DFT results

| crystal | space group | case | functional | remark | result |
|---|---|---|---|---|---|
| fluorinated w-ZnO(10-10) (11.9 F/nm²) | - | reaction Zn(N2H4)* + 2 F* → Zn vacancy + ZnF2(N2H4)(g) at a top Zn atom (originally bonded to 4 F and 1 O), 1.34 nm² cell | r2SCAN+rVV10 | not checked against measurements; the surface is metastable, as it has a lower form | desorption energy of the etch product 3.20 eV |
| isolated As⁰–Ba⁰ atom pair | - | lowest electronic state found, spin-unrestricted | scalar-relativistic r2SCAN | - | expectation value of S² (2.2 Å apart) 0.76; expectation value of S² (2.4 Å apart) 0.76 |
| tetragonal (P42/nmc) ZrO2 with La on 12.5% of the cation sites and compensating vacancies on 3.12% of the O sites, with the dopants filling adjacent cation planes in turn, normal to the polar phase's a axis | - | stress-free, Zr28La4O62 cell | r2SCAN+rVV10 | not checked against measurements; the tetragonal cell is distorted, and is tetragonal only on average | shortest edge of the pseudocubic cell 5.158 Å; middle edge of the pseudocubic cell 5.203 Å; longest edge of the pseudocubic cell 5.207 Å |
| an N vacancy near the interface of Si3N4 on Si(111) | - | 3.6 Å into the amorphous Si3N4 from interface 2, at a site bonded to 3 Si | HSE | one site in one model; a metastable level; the glass itself may hold the carrier; the carrier is trapped on other atoms nearby; not converged with the cell's size; this method missed its lab check | transition level above valence band of amorphous Si3N4 (0/-1) 2.34 eV; transition level below conduction band of amorphous Si3N4 (0/-1) 2.10 eV |
| GaAs | F-43m | recoiling As atom, bonded to 4 Ga, 144-atom cell at 0 K, kicked along [-0.2 -1 -0.57], 29° from pointing at a bonded neighbour, on a line that passes 1.2 Å from the Ga atom 2.1 Å ahead, one trajectory after a recoil of 22.6 eV | r2SCAN molecular dynamics | - | potential energy over the perfect crystal's (at 679.65 fs) 11.26 eV; potential energy over the perfect crystal's (at 1012.28 fs) 9.19 eV |
| P21/c ZrO₂ with 18.8% of the cations replaced by Gd, charge-balanced by O vacancies at 4.69% site concentration | - | stress-free, one quasi-random Zr26Gd6O61 cell | HSE06 on r2SCAN+rVV10 geometries | not checked against measurements; the polar phase is strongly distorted; a more distorted form of the stress-free polar phase is lower; 4f levels left out | highest filled level relative to the polar Pca21 phase's (aligned at the anions) -0.09 eV; lowest empty level relative to the polar Pca21 phase's (aligned at the anions) 0.07 eV |
| Cl substituting for Ni at the (110) twin boundary in MnP-type NiSi | - | one solute atom per 0.68 nm² | RPBE | not checked against measurements; the fracture surfaces are metastable | Rice-Wang change in the work of separation per solute atom (negative if embrittling) (solute left where the cleavage finds it) -4.53 eV |
| rutile TiO₂ with 2 Al_Ti and 1 V_O per 8-f.u. cell | - | lowest arrangement found, (001) film at +2% biaxial strain, space group Cm | DD-PBE0 on r2SCAN+rVV10 geometries | not checked against measurements | calculated band gap 3.81 eV |
| bare Ru(0001) | - | H2O adsorbed on a full inhibitor layer of butanal (bound by butanal → C4H7O* + ½ H2; 3.8 per nm²), 1.57 nm² cell, gas at 10 Pa | transition-state theory on optB88-vdW//r2SCAN+rVV10 | r2SCAN+rVV10 missed its lab check on layers' densities and losses; includes a rearrangement of the surface | log10 of the equilibrium fractional coverage by the intact molecule, ignoring reactions (250 °C) -9.7 |
| pristine am-InGaZnO₄ surface | - | C atom (bonded to 3 H and N; one of 2 alike) of intact adsorbed HNMe2, coverage 0.86 per nm² | r2SCAN ΔSCF on r2SCAN+rVV10 geometries | its lab check passed, but had no case like this; one small patch, and a learned potential made the glass | core-level C 1s binding energy (from the vacuum level of the adsorbate-free surface, calibrated to one measured line) 292.03 eV |
| second transition state in the aqueous cleavage of the Si-C bond of Si(OH)3-CH2OH (a cluster model of a low-k film, as made or after a plasma) by OH⁻ | - | 3 further explicit waters, etchant at 1 mol/L, associative path; at this point: Si-C breaks and H transfer | B3LYP-D4/C-PCM | - | Si-C distance (bond to the leaving group) 2.738 Å; magnitude of the imaginary frequency 345 cm-1 |
| MoSi₂ (moly disilicide) | I4/mmm, tetragonal | random substitution of molybdenum by silicon, 3.2 per 100 lattice sites, or 10% of the Mo sites | r2SCAN on PBEsol geometries | - | rough share of the projected density of states at the Fermi level (on Mo) 68 %; rough share of the projected density of states at the Fermi level (on Si) 32 % |
| β-Si3N4 | P63/m | C on N's site next to C on Si's site, charge 0, spin 1/2, on the N site with 3 Si at a mean 1.73 Å, about Cs symmetry, nucleus: N with 3 Si at 1.73 to 1.74 Å, 2.85 Å from the atom with the most spin, mean of 2 alike | r2SCAN on HSE06 geometries | in a test radical the isotropic part was over 25% off the all-electron value | isotropic ¹⁴N hyperfine coupling a 7.25 MHz; axial ¹⁴N hyperfine coupling b (A∥ = a + 2b) 3.20 MHz |
| OH-terminated amorphous Al₂O₃ (7.2 OH nm⁻²) | - | chlorotrimethylsilane adsorbed, 1.11 nm² cell | ωB97M-V//r2SCAN+rVV10 | not checked against measurements; one patch of a glass that a learned potential made; the slab has a lower form | molecular adsorption energy (negative if bound) -0.75 eV |
| GaN (gallium mononitride) | - | Sn diffusing interstitially, path: the lowest for long-range travel within one plane, charge +2 | HSE | a rival form or path lies close; not checked against measurements | lowest principal value of the saddle's elastic dipole less the ground state's orientation average (positive if it expands the crystal) -10.7 eV; middle principal value of the saddle's elastic dipole less the ground state's orientation average (positive if it expands the crystal) -0.1 eV; highest principal value of the saddle's elastic dipole less the ground state's orientation average (positive if it expands the crystal) 8.8 eV |
| a single Cu adatom on Mo(110) with Sb in a quarter of its top layer | - | - | transition-state theory on RPBE with r2SCAN+rVV10's prefactor | not checked against measurements; the added element's arrangement is assumed; the prefactor is assumed, and may be tenfold off | rate per path of exchange with a surface atom (25 °C) 950 s⁻¹; rate per path of exchange with a surface atom (100 °C) 77000 s⁻¹; rate per path of exchange with a surface atom (250 °C) 1.2e+07 s⁻¹; rate per path of exchange with a surface atom (400 °C) 1.9e+08 s⁻¹ |
| clean C54-TiSi₂(001) surface | - | reaction MoO2Cl2 → MoO2Cl2* (between the inhibitors) at a full inhibitor layer of pyridine (bound by pyridine → C5H4N* + H*; 3.8 per nm²), 1.57 nm² cell, gas at 10 Pa | transition-state theory on rev-vdW-DF2//r2SCAN+rVV10 | not checked against measurements; a lower path may exist; from a constrained structure, not a true saddle; the adsorbed precursor is ionized, so this holds only at about one per cell; the product can fall back, so it assumes a further step that takes 1 s; the slab has a lower form; the top may be a constrained point on the way into the layer; with estimated vibrations | log10 of the net rate per site in s⁻¹, ignoring competing reactions (250 °C) 2.6; log10 of the net rate per site in s⁻¹, ignoring competing reactions (400 °C) -1.1; log10 of the net rate per site in s⁻¹, ignoring competing reactions (550 °C) -3.4 |
| Mo native oxide, modeled as a-MoO₃ with 4.1 OH/nm² | - | reaction O-H* + HfCp2Cl2 → O-Hf(C5H5)2Cl* + HCl (HfCp2Cl2 = dichlorobis(cyclopentadienyl)hafnium), 1.46 nm² cell, gas at 10 Pa | transition-state theory on rev-vdW-DF2//r2SCAN+rVV10 | this method missed its lab check on sticking probabilities; from a constrained structure, not a true saddle; one patch of a glass that a learned potential made; with estimated vibrations | log10 of the net rate per site in s⁻¹, ignoring competing reactions (150 °C) 4.1; log10 of the net rate per site in s⁻¹, ignoring competing reactions (250 °C) 4.1; log10 of the net rate per site in s⁻¹, ignoring competing reactions (350 °C) 4.0; log10 of the net rate per site in s⁻¹, ignoring competing reactions (450 °C) 3.9 |
| gaseous SeF3⁺ | - | singlet, cation of: selenium trifluoride | ωB97X-D3(BJ) | - | zero-point energy 0.214 eV |
| amorphous In-Ga-Zn oxide (In:Ga:Zn = 2:1:3) | - | O atom (neighbours Zn at 1.94 Å (which has 4 O), In at 2.04 Å (5 O), In at 2.05 Å (5 O); 3.08 Å from the defect) at an O vacancy (charge 0; the missing O was bonded to 2 In and 1 Zn; nearest metals Zn at 1.7 Å, In at 1.9 Å, In at 2.1 Å, In at 3.3 Å and Zn at 3.5 Å) | HSE06 on r2SCAN geometries | such values missed their lab check; a learned potential made the glass; it may ionize in a larger cell | quadrupole coupling C_Q of ¹⁷O 5.54 MHz; field-gradient asymmetry η 0.48 |
| a-InGaZnO (In:Ga:Zn = 2:1:1) | - | Zn atom (bonded to 4 O at 1.92 to 1.99 Å), defect-free, quenched sample 4 | HSE06 on r2SCAN geometries | such values missed their lab check; a learned potential made the glass | quadrupole coupling C_Q of ⁶⁷Zn -5.2 MHz |
| Cl_O in amorphous In-Ga-Zn-O (In:Ga:Zn = 4:2:3) | - | at an O site originally bonded to In at 2.07 Å, In at 2.10 Å, In at 2.17 Å, Fermi level at the conduction band minimum, against ½Cl2 and ½O2 | r²SCAN | a learned potential made the glass; not checked against measurements; one site in one model | formation energy (charge +1) 0.89 eV |
| bare Pt(111) slab | - | one impact of a neutral 14.3 eV Xe atom, incident at 45° from the normal, on a line that passes 1.17 Å from Pt at the top and 1.94 Å from Pt at the top, slab at 0 K, depths below the host's highest atom, negative above it | r2SCAN molecular dynamics | one trajectory, not a mean | gain in potential energy (at 1.3 fs) -0.07 eV; gain in potential energy (at 16.5 fs) -0.11 eV; gain in potential energy (at 30.6 fs) -0.10 eV; gain in potential energy (at 44.8 fs) 0.07 eV; gain in potential energy (at 59.1 fs) 0.63 eV; gain in potential energy (at 74 fs) 2.98 eV |
| gas-phase reaction TaH5 + NH3 → TaH4(NH2) + H2 | - | - | transition-state theory on ωB97M-V | not checked against measurements; the reactants first form a complex; the barrier from the reactants' complex may be much higher | log10 of the rate per molecule in s⁻¹ under 100 Pa of the co-reactant (200 °C) 6.0; log10 of the rate per molecule in s⁻¹ under 100 Pa of the co-reactant (300 °C) 5.5; log10 of the rate per molecule in s⁻¹ under 100 Pa of the co-reactant (400 °C) 5.1 |
| the aqueous half-reaction [MoOF5(OH)]²⁻ + H⁺ + e⁻ ⇌ [MoOF5]²⁻ + H2O | - | - | LC-ωPBE-D3(BJ)/SMD//B3LYP-D4 with no outer waters | the same calculation in ωB97M-V/SMD missed its lab check; the method's mean absolute error on like measurements is 0.44 V | standard reduction potential vs SHE 1.74 V |
| atomic Cl adsorbed on hydroxylated β-Ga2O3(010), with 5.8 terminal OH and 5.8 bridging OH per nm² | - | coverage 0.73 per nm² | r2SCAN+rVV10 | not checked against measurements | adsorption energy (negative if bound) -1.00 eV; adsorption energy (against half a free Cl2 molecule) 0.31 eV |
| bare Cu(111) | - | MoO2Cl2 adsorbed, 0.88 nm² cell, gas at 10 Pa | transition-state theory on r2SCAN+rVV10 | - | log10 of the equilibrium fractional coverage by the intact molecule, ignoring reactions (250 °C) -0.1 |
| amorphous HfO2 between TaN(001) electrodes | - | O atom (bonded to 1 Ta at 2.03 Å and 2 Hf at 2.07 to 2.11 Å; 1.9 Å into the amorphous HfO2 from the electrode's outer plane) in a stack | r2SCAN ΔSCF | atoms' shifts narrowly missed their lab check; one small model of the interface; the oxide's binding energies are probably too high | core-level O 1s binding energy (from the Fermi level, calibrated to one measured line) 531.08 eV |
| ferroelectric lithium metaniobate | R3c, rhombohedral | La incorporated on the Li sublattice, with the pure elements as reservoirs | HSE | a hybrid suits this metal reservoir poorly; not checked against measurements | formation energy with Fermi level in mid gap -3.90 eV; most stable charge with Fermi level in mid gap 2 e; formation energy with Fermi level at valence band top (charge +3) -9.85 eV; formation energy with Fermi level at valence band top (charge +2) -9.13 eV; formation energy with Fermi level at valence band top (charge +1) -4.78 eV |
| O vacancy in the vicinity of the a-SiO₂/a-Hf₀.₅Zr₀.₅O₂ interface | - | 3.1 Å into the amorphous SiO2 from interface 1, at a site bonded to 2 Si | HSE | one site in one model | net spin moment (charge state +1) 1 μB; shortest distance across the vacancy, Si-Si (charge state +1) 4.01 Å; largest Hirshfeld spin of one atom, on Si (charge state +1) 0.65 μB |
| CH₃NH* dissociation into CH₃* and NH* on W(110) | - | - | rev-vdW-DF2 | not checked against measurements | reaction energy (each species adsorbed separately) -1.40 eV |
| lanthanum interstitial in amorphous Al₂SiO₅ | - | charge +3, Fermi level at mid-gap, mean over cells' lowest sites | HSE06 on r2SCAN geometries | not checked against measurements; a learned potential made the glass | solution energy (against a free La atom) -8.35 eV |